{"compound": "Ba2AuN", "space_group": "R-3m", "method": "r2SCAN+rVV10", "electron effective mass m_n* (density of states) [mₑ]": 0.63, "N_c at 300 K [cm⁻³]": 1.3e+19, "energy offset of the second conduction band from the first [eV]": 0.93, "hole effective mass m_p* [mₑ]": 0.62, "density of states effective mass of holes [mₑ]": 2.8, "effective density of states in the valence band at 300 K [cm⁻³]": 1.2e+20}
{"compound": "CaCu₃O₄", "space_group": "Cmmm", "method": "r²SCAN", "electron effective mass m_n* (density of states) [mₑ]": 3.5, "N_c at 300 K [cm⁻³]": 1.6e+20, "energy offset of the next same-spin conduction band [eV]": 0.00, "hole effective mass m_p* [mₑ]": 0.93, "density of states effective mass of holes [mₑ]": 3.8, "effective density of states in the valence band at 300 K [cm⁻³]": 1.9e+20}
{"compound": "CsYMgSe₃", "space_group": "P2₁/m", "method": "r2SCAN+rVV10", "electron effective mass m_n* (density of states) [mₑ]": 0.90, "N_c at 300 K [cm⁻³]": 2.2e+19, "energy offset of the second conduction band from the first [eV]": 0.43, "hole effective mass m_p* [mₑ]": 1.4, "density of states effective mass of holes [mₑ]": 1.9, "effective density of states in the valence band at 300 K [cm⁻³]": 6.8e+19}
{"compound": "K₂TlSmI₆", "space_group": "R3", "method": "r2SCAN+rVV10", "electron effective mass m_n* (density of states) [mₑ]": 2.6, "N_c at 300 K [cm⁻³]": 1.1e+20, "energy offset of the second conduction band from the first [eV]": 0.11, "hole effective mass m_p* [mₑ]": 2.1, "density of states effective mass of holes [mₑ]": 3.2, "effective density of states in the valence band at 300 K [cm⁻³]": 1.4e+20}
{"compound": "Na5TlBr6", "space_group": "C2/m", "method": "r2SCAN+rVV10", "electron effective mass m_n* (density of states) [mₑ]": 1.4, "N_c at 300 K [cm⁻³]": 4e+19, "energy offset of the second conduction band from the first [eV]": 0.49, "hole effective mass m_p* [mₑ]": 2.2, "density of states effective mass of holes [mₑ]": 4.2, "effective density of states in the valence band at 300 K [cm⁻³]": 2.2e+20}
{"compound": "Tl₂B₂Se₇", "space_group": "C2/c", "method": "r2SCAN+rVV10", "electron effective mass m_n* (density of states) [mₑ]": 3.8, "N_c at 300 K [cm⁻³]": 1.9e+20, "energy offset of the second conduction band from the first [eV]": 0.07, "hole effective mass m_p* [mₑ]": 0.99, "density of states effective mass of holes [mₑ]": 1.9, "effective density of states in the valence band at 300 K [cm⁻³]": 6.5e+19}
{"compound": "Sr₄SeS₃", "space_group": "C2/m", "method": "r2SCAN+rVV10", "electron effective mass m_n* (density of states) [mₑ]": 1.0, "N_c at 300 K [cm⁻³]": 2.5e+19, "energy offset of the second conduction band from the first [eV]": 0.84, "hole effective mass m_p* [mₑ]": 0.93, "density of states effective mass of holes [mₑ]": 1.1, "effective density of states in the valence band at 300 K [cm⁻³]": 3.1e+19}
{"compound": "Cs2Er2PaS6", "space_group": "C2/m", "method": "r2SCAN+rVV10", "electron effective mass m_n* (density of states) [mₑ]": 1.4, "N_c at 300 K [cm⁻³]": 4.4e+19, "energy offset of the next same-spin conduction band [eV]": 0.09, "separation between the spin-up and spin-down conduction band minima [eV]": 0.10, "density of states effective mass of holes [mₑ]": 12, "effective density of states in the valence band at 300 K [cm⁻³]": 1e+21}
{"compound": "Li2AgP4O12", "space_group": "P-1", "method": "r²SCAN", "electron effective mass m_n* (density of states) [mₑ]": 17, "N_c at 300 K [cm⁻³]": 1.7e+21, "energy offset of the next same-spin conduction band [eV]": 3.89, "hole effective mass m_p* [mₑ]": 42, "density of states effective mass of holes [mₑ]": 14, "effective density of states in the valence band at 300 K [cm⁻³]": 1.3e+21}
{"compound": "KPbRhO₄", "space_group": "Imma", "method": "r²SCAN", "electron effective mass m_n* (density of states) [mₑ]": 0.59, "N_c at 300 K [cm⁻³]": 1.1e+19, "energy offset of the second conduction band from the first [eV]": 0.67, "hole effective mass m_p* [mₑ]": 2.2, "density of states effective mass of holes [mₑ]": 9.4, "effective density of states in the valence band at 300 K [cm⁻³]": 7.3e+20}
{"compound": "Tl₂TbDySe₄", "space_group": "P2/m", "method": "r2SCAN+rVV10", "electron effective mass m_n* (density of states) [mₑ]": 3.0, "N_c at 300 K [cm⁻³]": 1.3e+20, "energy offset of the second conduction band from the first [eV]": 0.02, "hole effective mass m_p* [mₑ]": 0.28, "density of states effective mass of holes [mₑ]": 0.30, "effective density of states in the valence band at 300 K [cm⁻³]": 4.2e+18}
{"compound": "Li3AgZr2S6", "space_group": "C2/m", "method": "r²SCAN", "electron effective mass m_n* (density of states) [mₑ]": 1.5, "N_c at 300 K [cm⁻³]": 4.6e+19, "energy offset of the second conduction band from the first [eV]": 0.34, "hole effective mass m_p* [mₑ]": 0.86, "density of states effective mass of holes [mₑ]": 2.0, "effective density of states in the valence band at 300 K [cm⁻³]": 7.2e+19}
{"compound": "TbErAg₂Se₄", "space_group": "Cmm2", "method": "r²SCAN", "electron effective mass m_n* (density of states) [mₑ]": 0.44, "N_c at 300 K [cm⁻³]": 7.4e+18, "energy offset of the second conduction band from the first [eV]": 0.23, "hole effective mass m_p* [mₑ]": 0.59, "density of states effective mass of holes [mₑ]": 0.57, "effective density of states in the valence band at 300 K [cm⁻³]": 1.1e+19}
{"compound": "AgAuF₆", "space_group": "R-3", "method": "r²SCAN", "electron effective mass m_n* (density of states) [mₑ]": 4.3, "N_c at 300 K [cm⁻³]": 2.3e+20, "energy offset of the second conduction band from the first [eV]": 1.03, "hole effective mass m_p* [mₑ]": 0.72, "density of states effective mass of holes [mₑ]": 5.4, "effective density of states in the valence band at 300 K [cm⁻³]": 3.1e+20}
{"compound": "Cu₃PS₄ (copper(I) tetrathiophosphate)", "space_group": "I-42m", "method": "r²SCAN", "electron effective mass m_n* (density of states) [mₑ]": 1.1, "N_c at 300 K [cm⁻³]": 2.9e+19, "energy offset of the second conduction band from the first [eV]": 1.06, "hole effective mass m_p* [mₑ]": 0.84, "density of states effective mass of holes [mₑ]": 2.0, "effective density of states in the valence band at 300 K [cm⁻³]": 7.2e+19}
{"compound": "Li₆H₅F", "space_group": "C2/m", "method": "r²SCAN", "electron effective mass m_n* (density of states) [mₑ]": 0.73, "N_c at 300 K [cm⁻³]": 1.6e+19, "energy offset of the second conduction band from the first [eV]": 1.28, "hole effective mass m_p* [mₑ]": 0.85, "density of states effective mass of holes [mₑ]": 2.0, "effective density of states in the valence band at 300 K [cm⁻³]": 7e+19}